According to HSE06, a neutral Sb vacancy (site 5 of 7) in In3Ga2Al2Sb7 in Cm (42-atom cell, from the pure elements) (remark: doubtful: it includes the strain energy of another functional's geometry) has an E_f of 2.84 eV.
According to MACE-MPA-0 (machine-learned potential), a neutral rhodium vacancy (V_Rh) (12-fold site) in Y3Rh9Sn3Si2 (yttrium rhodium tin silicide) in P-62m (34-atom supercell, elemental reference states) has an E_f of 1.90 eV.
At the r²SCAN level, a neutral aluminum-on-scandium antisite (Al_Sc) in ScCoAl5 intermetallic in P4/mmm (28-atom supercell, elemental reference states) shows an E_f of 3.09 eV.
At the r²SCAN+rVV10 level, a neutral lead vacancy (V_Pb) in PbCd3S4 (lead cadmium sulfide) in Pm (32-atom supercell, elemental reference states) (remark: doubtful: it includes the strain energy of another functional's geometry) shows an E_f of 2.11 eV.
At the LDA level, a neutral antimony-on-selenium antisite (Sb_Se) (site 2 of 2) in La4SnSbSe2 in P2/m (32-atom supercell, elemental reference states) (remark: doubtful: it includes the strain energy of another functional's geometry) shows an E_f of 1.29 eV.
According to SOGGA11, a neutral As-on-Ga antisite (site 2 of 2) in Ga4Al3As7 in P1 (42-atom cell, from the pure elements) (remark: doubtful: it includes the strain energy of another functional's geometry) has an E_f of 2.22 eV.
According to SevenNet-0 (machine-learned potential), a neutral Sb-on-In antisite in In2Al5Sb7 in I-4m2 (28-atom cell, from the pure elements) has an E_f of 0.76 eV.
At the r²SCAN level, a neutral zirconium-on-iridium antisite (Zr_Ir) in Zr4IrGa intermetallic in P4/mcc (24-atom supercell, elemental reference states) shows an E_f of 3.22 eV.
According to r²SCAN, a neutral chromium vacancy (V_Cr) (site 2 of 2) in MnCr2GeSe6 in R3 (30-atom supercell, elemental reference states) has an E_f of 2.49 eV.
According to HSE06, a neutral nitrogen vacancy (V_N) (next to 3 Nb, 2 Ta and 1 Ti) in Ti3Ta2Nb2N7 (titanium tantalum niobium nitride) in Cm (42-atom supercell, elemental reference states) (remark: doubtful: it includes the strain energy of another functional's geometry) has an E_f of 3.87 eV.
At the PET-MAD-S 1.6 (machine-learned potential) level, a neutral zirconium vacancy (V_Zr) in ZrTiSi (zirconium titanium silicide) in P31m (27-atom supercell, elemental reference states) shows an E_f of 4.18 eV.
According to r²SCAN+rVV10, a neutral Ca-on-Cu antisite in SrCaCu2P2 in P-3m1 (24-atom cell, from the pure elements) has an E_f of 1.72 eV.
At the TPSS level, a neutral aluminum vacancy (V_Al) (14-fold site) in RuRh2Al3 intermetallic in P4/mmm (24-atom supercell, elemental reference states) (remark: doubtful: it includes the strain energy of another functional's geometry) shows an E_f of 4.27 eV.
According to PBEsol, a neutral copper vacancy (V_Cu) in Zr4CuP (zirconium copper phosphide) in P4/mcc (24-atom supercell, elemental reference states) has an E_f of 1.48 eV.
According to LAK, a neutral iron-on-titanium antisite (Fe_Ti) (13-fold site) in Ti3Fe2Al intermetallic in P4/mmm (24-atom supercell, elemental reference states) (remark: doubtful: it includes the strain energy of another functional's geometry) has an E_f of -0.42 eV.
According to HSE06, a neutral C vacancy (next to 3 Mo and 3 Ti) in Ti2Mo2C3 in R-3m (28-atom cell, from the pure elements) (remark: doubtful: it includes the strain energy of another functional's geometry) has an E_f of 2.06 eV.
At the OFR2 level, a neutral arsenic vacancy (V_As) in HfNi2As2 (hafnium nickel arsenide) in P-3m1 (30-atom supercell, elemental reference states) (remark: doubtful: it includes the strain energy of another functional's geometry) shows an E_f of 3.07 eV.
According to PET-MAD-S 1.6 (machine-learned potential), the neutral zirconium self-interstitial (Zr_i) in Pt3ZrTeSe7 in P3m1 (36-atom supercell, elemental reference states) (remark: doubtful: it includes the strain energy of another functional's geometry) has an E_f of -1.93 eV.
According to MACE-MPA-0 (machine-learned potential), a neutral germanium-on-tin antisite (Ge_Sn) (site 3 of 3) in Sn3GeO8 in Cm (36-atom supercell, elemental reference states) has an E_f of 0.30 eV.
At the SevenNet-0 (machine-learned potential) level, a neutral copper interstitial defect (Cu_i) in BaTlO6I in P312 (27-atom supercell, elemental reference states) (remark: doubtful: a label or description may not fit the structure that was computed) shows an E_f of 0.84 eV.
At the r²SCAN level, a neutral As vacancy (next to 4 In) in In3Ga5P5As3 in Pmm2 (32-atom cell, from the pure elements) (remark: doubtful) shows an E_f of 2.38 eV.
According to r²SCAN+rVV10, a neutral barium-on-silicon antisite (Ba_Si) in trigonal BaSi2 in P-3m1 (silicon-rich, 54 atoms/cell) has an E_f of 4.36 eV.
According to HSE06, a neutral gold-on-palladium antisite (Au_Pd) in PdAuSnBi intermetallic in P3m1 (36-atom supercell, elemental reference states) (remark: doubtful: it includes the strain energy of another functional's geometry) has an E_f of 0.97 eV.
According to r²SCAN, a neutral germanium-on-iridium antisite (Ge_Ir) (site 3 of 3) in Sr2Ir4GeSb3 in P-4m2 (30-atom supercell, elemental reference states) has an E_f of 1.17 eV.
According to PBEsol, a neutral selenium vacancy (V_Se) (next to 1 Be) in MgBeSe2 (magnesium beryllium selenide) in Cm (48-atom supercell, elemental reference states) has an E_f of 3.58 eV.
According to PBEsol, a neutral germanium vacancy (V_Ge) (site 5 of 6) in SnGe6STe6 in Cm (42-atom supercell, elemental reference states) (remark: doubtful) has an E_f of 0.61 eV.
According to AM05, a neutral Cs vacancy in CsCuZrSe3 in Cmcm (36-atom cell, from the pure elements) (remark: doubtful: it includes the strain energy of another functional's geometry) has an E_f of 2.74 eV.
According to r²SCAN+SOC, a neutral Mo-on-W antisite (8-fold site) in Ta2W3Mo2 in C2/m (28-atom cell, from the pure elements) has an E_f of -0.06 eV.
At the optB86b-vdW level, a neutral carbon interstitial defect (C_i) in RuIrO4 (ruthenium iridium oxide) in Cmmm (24-atom supercell, elemental reference states) (remark: doubtful: it includes the strain energy of another functional's geometry) shows an E_f of 3.99 eV.
According to r²SCAN+D3(BJ), a neutral gallium-on-selenium antisite (Ga_Se) (site 2 of 3) in Ga2SeS in Cm (36-atom supercell, elemental reference states) has an E_f of 3.34 eV.
At the PBEsol level, a neutral tin-on-germanium antisite (Sn_Ge) (site 1 of 2) in HfSnGe2O8 in Imm2 (36-atom supercell, elemental reference states) shows an E_f of -0.01 eV.
At the PBEsol level, a neutral titanium-on-platinum antisite (Ti_Pt) in TiPt intermetallic in P4/mmm (titanium-rich, 32 atoms/cell) shows an E_f of -0.15 eV.